Computed values

[PET-OMAD-S (machine-learned potential)] CdZn4S3Te2 [R3m]: average volume per atom = 24 A^3/atom